According to HSE06+D3, monoclinic RuAuF7 (P2_1/c, No. 14) has a maximum magnetic moment on an individual atom of 1.59 μB, a spontaneous magnetization of 0.00 T and an energy by which FM order is favored over the best competing order of -9 meV per magnetic atom.

According to r²SCAN+U, rhombohedral FeRuB2O6 (R-3, No. 148) has a maximum magnetic moment on an individual atom of 4.03 μB, a spontaneous magnetization of 0.51 T and an energy by which FM order is favored over the best competing order of 3.4 meV per magnetic atom.

At the DFT (r2SCAN) level, tetragonal NiSr3O5 (P4/mmm, No. 123) (remark: the magnetic order is undecided) shows a maximum magnetic moment on an individual atom of 0.60 μB, a spontaneous magnetization of 0.07 T, a magnitude of the spin polarization at the Fermi level of 74 % and an energy by which FM order is favored over the best competing order of 0.0 meV per magnetic atom.

According to r²SCAN+U, rhombohedral InFeZnO4 (R3m, No. 160) has a maximum magnetic moment on an individual atom of 3.82 μB, a spontaneous magnetization of 0.00 T and an energy by which FM order is favored over the best competing order of -196 meV per magnetic atom.

At the hybrid DFT (HSE06) level, monoclinic NbCo2BaN3 (P2_1/m, No. 11) (remark: the magnetic order is undecided) shows a maximum magnetic moment on an individual atom of 2.11 μB, a spontaneous magnetization of 0.48 T and an energy by which FM order is favored over the best competing order of 0.0 meV per magnetic atom.

At the r²SCAN+rVV10 level, CoAu2Mo2Te5 (P-1) (remark: the magnetic order is undecided) shows a maximum magnetic moment on an individual atom of 1.26 μB, a spontaneous magnetization of 0.05 T, a magnitude of the spin polarization at the Fermi level of 55 % and an energy by which FM order is favored over the best competing order of 4 meV per magnetic atom.

According to DFT (r2SCAN), orthorhombic TaIr3O8 (Immm, No. 71) (remark: the magnetic order is undecided) has a maximum magnetic moment on an individual atom of 0.06 μB, a spontaneous magnetization of 0.02 T, a magnitude of the spin polarization at the Fermi level of 40 % and an energy by which FM order is favored over the best competing order of 1 meV per magnetic atom.

At the DFT (r2SCAN) level, tetragonal MnTa2Mg (P4/nmm, No. 129) (remark: the magnetic order is undecided) shows a maximum magnetic moment on an individual atom of 3.31 μB, a spontaneous magnetization of 0.00 T, a magnitude of the spin polarization at the Fermi level of 0.00 % and an energy by which FM order is favored over the best competing order of -1 meV per magnetic atom.

At the DFT (r2SCAN) level, tetragonal Al5Mn2 (P4/mbm, No. 127) shows a maximum magnetic moment on an individual atom of 2.62 μB, a spontaneous magnetization of 0.53 T, a magnitude of the spin polarization at the Fermi level of 22 % and an energy by which FM order is favored over the best competing order of 10 meV per magnetic atom.

According to r²SCAN+U, monoclinic VB2O4 (P2_1, No. 4) has a maximum magnetic moment on an individual atom of 2.23 μB, a spontaneous magnetization of 0.00 T and an energy by which FM order is favored over the best competing order of -15 meV per magnetic atom.

At the DFT (r2SCAN) level, monoclinic ScCo2Sr2N3 (P2/m, No. 10) shows a maximum magnetic moment on an individual atom of 1.34 μB, a spontaneous magnetization of 0.00 T, a magnitude of the spin polarization at the Fermi level of 0.00 % and an energy by which FM order is favored over the best competing order of -301 meV per magnetic atom.

According to DFT (r2SCAN), trigonal Sr5O4 (P-3m1, No. 164) has a maximum magnetic moment on an individual atom of 0.07 μB, a spontaneous magnetization of 0.00 T, a magnitude of the spin polarization at the Fermi level of 8 % and an energy by which FM order is favored over the best competing order of 10 meV per magnetic atom.